First-principles data

gaseous PH2(OMe), name: methoxyphosphine | binary-encounter-Bethe (BEB) theory on Hartree-Fock orbitals with an ωB97M-V threshold (remark: not checked against measurements) | total ionization cross section at an incident electron energy of 100 eV 7.94 Å² | total ionization cross section at an incident electron energy of 200 eV 6.32 Å² | total ionization cross section at an incident electron energy of 500 eV 3.72 Å² | total ionization cross section at an incident electron energy of 1000 eV 2.25 Å²